We ran r2SCAN meta-GGA on Mn3FeAl4 (P4/mmm) and found that its V/N is 13.6 A^3/atom.
When Cl$_\text{i}$ in HfZrN$_{2}$ (R-3m, rhombohedral) is calculated with r2SCAN meta-GGA (remark: with one N atom pushed out of its site), the excess volume of the cell with one added Cl atom over the pristine cell is 24.0 Å^3.
We ran r2SCAN meta-GGA on V$_{7}$Sn (I4/mmm, tetragonal) and found that its computed band gap E$_{g}$ is 0.00 eV.
We ran r2SCAN meta-GGA on Y$_{5}$Ge$_{4}$ (Cmce, orthorhombic) and found that its bulk modulus K is 75 GPa.
When cubic bismuth stannate is calculated with a search for surface states (r2SCAN) (remark: the crystal distorts in a learned potential), the computed extension of empty surface states into the gap from the conduction band edge is 0.19 eV, the computed intrusion of filled surface bands into the bulk gap is 0.59 eV and the computed combined extension of occupied and unoccupied surface states into the gap is 0.78 eV.
We ran DFT-LDA on the (11-2) surface of ZrNb5C4 (C2/m) and found that its E$_{vac}$ − E$_{F}$ is 4.10 eV.
When Ba$_{4}$SnSb$_{4}$ (P4$_{2}$/nmc, tetragonal) is calculated with r2SCAN+rVV10, the V/N is 41.1 A^3/atom.
We ran RPBE on a (10-10)-oriented BaPt surface (P6$_{3}$/mmc, hexagonal) and found that its E$_{ads}$(H) from RPBE is -0.28 eV, its E$_{ads}$(S) from RPBE is -1.54 eV and its RPBE adsorption energy difference E$_{ads}$(H) − E$_{ads}$(S) is 1.26 eV.